First-principles data

MgCd2O3 (space group P-3m1) was studied in HSEsol, where its calculated smallest direct gap equals 2.15 eV, its ρ_calc equals 7.17 g/cm3 and its energy above the convex hull of competing phases equals 50 meV per atom.

Within Boltzmann equation in r2SCAN+U+rVV10, TiGeO4 (space group Cmmm) is found to have an off-diagonal share of the phonon thermal conductivity at 300 K in an r2SCAN+U BTE calculation of 1.70 %, a minimum over directions of the lattice thermal conductivity κ_l at 300 K from Boltzmann transport using r2SCAN with a Hubbard U correction of 19.05 W/(m·K), a κ_L,max/κ_L,min at 300 K from the r²SCAN+U phonon BTE of 1.77, a mean fractional linewidth ⟨Γ/ω⟩ at T = 300 K from the r2SCAN+U phonon Boltzmann equation of 1.79 % and an average κ_L at 300 K (r2SCAN+U+vdW) of 24.72 W/(m·K).